| Crystal | Space group | System | Functional | Remark | Result |
|---|---|---|---|---|---|
| dissociation of WI₅ into WI₄ and I in the gas phase | - | - | ωB97M-V//ωB97X-D3(BJ) | not checked against measurements | bond dissociation energy at 0 K 0.93 eV |
| a-SiO₂ slab with 4.1 surface OH per nm² | - | MoO2Cl2 adsorbed on a full inhibitor layer of trimethoxy(propyl)silane (bound by Si(nPr)(OMe)3 + H* → SiC5H13O2* + CH4O; 2.8 per nm²), less one molecule per cell,, A = 1.45 nm² per cell | optB88-vdW//r2SCAN+rVV10 | not checked against measurements; one patch of a glass that a learned potential made; the slab has a lower form | molecular adsorption energy (negative if bound) -0.93 eV |
| gas-phase dissociation MnMe(CO) → Mn(CO) + CH3 | - | - | PBE0-D3(BJ)//ωB97X-D3(BJ) | not checked against measurements; a structure keeps a stray imaginary mode; a ligand is only loosely held, with no true bond | bond dissociation energy at 0 K 2.44 eV |
| first transition state in the aqueous cleavage of the Si-N bond of SiH3-NHSiH3 (a cluster model of hydrogen-rich nitride or polysilazane) by OH⁻ | - | 3 further explicit waters, etchant at 1 mol/L, associative path; at this point: Si-O forms | ωB97M-V/SMD//B3LYP-D4 | - | Si-N Wiberg bond order (bond to the leaving group) 0.81; intrinsic atomic orbital charge on the central Si 0.93 e; intrinsic atomic orbital charge on the leaving N -1.18 e; Si-O Wiberg bond order (forming bond) 0.10 |
| CHNH adsorbed on Hf/N-terminated HfN(100) | - | - | rev-vdW-DF2 | the program warned about an electronic state | shortest bond from adsorbate C to surface Hf 2.33 Å; shortest bond from adsorbate N to surface Hf 2.27 Å; C-H bond length within the adsorbate 1.11 Å; C-N bond length within the adsorbate 1.33 Å; N-H bond length within the adsorbate 1.03 Å |
| the reaction CHCHCCHC* → CHCCHC* + CH* on Co(0001) | - | - | rev-vdW-DF2 | not checked against measurements | reaction energy (each species adsorbed separately) 0.11 eV |
| Mo₃Al | #223 | Ti_{Mo} | r2SCAN meta-GGA | - | relaxation volume (216-site supercell) 0.7 Å³; distance from the defect atom to the nearest Mo atom 2.47 Å; Bader charge of the Ti defect atom 1.15 e |
| 4H-SiC | P63mc | Te on C's site, 4H polytype, quasi-cubic (k) C site, charge +2 | DFT (PBEsol) | from a small supercell, whose images affect the defect strongly | on-site force constant of Te (softest direction) 23.5 eV/Å²; on-site force constant of Te (intermediate direction) 23.5 eV/Å²; on-site force constant of Te (stiffest direction) 24.0 eV/Å² |
| initially bare wurtzite ZnO(101̄0) after replacing 4.5 O per nm² by 2 Br apiece | - | reaction O(surface) + 2 HBr(g) → 2 Br(surface) + H2O(g), surface area of 1.34 nm² per cell | HSE06//r2SCAN+rVV10 | not checked against measurements; a rebuilt layer, which a real surface needn't reach | mean reaction energy (from zero up to this coverage) -2.28 eV; mean reaction energy (from 3.0 per nm² up to this coverage) -1.84 eV |
| amorphous In-Ga-Zn oxide (In:Ga:Zn = 3:1:2) | - | In atom (bonded to 5 O at 2.03 to 2.25 Å), defect-free, quenched sample 6 | LAK on r2SCAN geometries | such values missed their lab check, which had only other elements; a learned potential made the glass | quadrupole coupling C_Q of ¹¹⁵In 121 MHz |
| gas-phase abstraction SiH(N(CH3)2)3 + H → Si(N(CH3)2)3 + H2 | - | - | ωB97X-D3(BJ) | - | activation entropy at 298 K and 1 bar (from separated reactants, doublet path) -77.4 J/(mol K); zero-point contribution to the activation enthalpy (from separated reactants, doublet path) -3.1 kJ/mol |
| isolated system of one neutral zirconium atom and one neutral rhodium atom | - | lowest unrestricted SCF solution located | scalar-relativistic r2SCAN | - | expectation value of S² (0.3 Å apart) 3.75; expectation value of S² (0.35 Å apart) 0.78; expectation value of S² (0.4 Å apart) 1.38; expectation value of S² (0.45 Å apart) 3.77; expectation value of S² (0.5 Å apart) 3.76; expectation value of S² (0.6 Å apart) 3.76 |
| amorphous HfSiO4 | - | reaction Hf-O + H2O → Hf-OH + H-O of one molecule with one Hf-O bond, at one 2.24 Å bond picked as typical, with the attacked Hf bonded to 6 O, and the leaving O to 1 Si and 2 Hf at angles of 104° and 127° to the bond | PBE0-D3(BJ) on r2SCAN+rVV10 geometries | barely checked against measurements; a learned potential made the glass; other bonds change too; probably about 0.2 eV too low, to judge by coupled cluster on molecules; the search is unsure in glasses with a metal; includes the molecule's move from another atom, where it may react more easily; the attacked bond doesn't fully break | activation barrier (from the molecule's lowest state beside the bond) 1.15 eV |
| wurtzite-type GaN with calcium substituted on 25% and silicon on 25% of the cation sites | - | cell relaxed to zero stress, single Ga₂₄Ca₁₂Si₁₂N₄₈ SQS, lowest-energy polarization inversion path found with no imposed uniformity, 48 f.u. | HSE06 on r2SCAN+rVV10 geometries | - | computed band gap (at the transition state) 2.30 eV |
| near-interfacial V_O defect with one H atom added, a-HfO₂ on a-InGaZnO₄ | - | z = 1.9 Å into amorphous HfO₂, with z = 0 at interface 1 | r2SCAN meta-GGA | one site in one model; includes a wider rearrangement of the stack; a lower structure may be missing; the passivant doesn't stay bonded at the defect; not checked against measurements | binding energy (positive if bound) relative to a free H atom (Fermi level at the VBM of amorphous InGaZnO4) 5.59 eV; binding energy (positive if bound) relative to a free H atom (Fermi level at mid-gap of amorphous InGaZnO4) 4.83 eV; binding energy (positive if bound) relative to a free H atom (Fermi level at the CBM of amorphous InGaZnO4) 4.08 eV |
| Σ51 (117)[1-10] symmetric tilt grain boundary in fcc Rh | - | - | r2SCAN meta-GGA | this method missed its lab check | grain boundary energy 1.437 J/m²; excess volume per area 0.22 Å |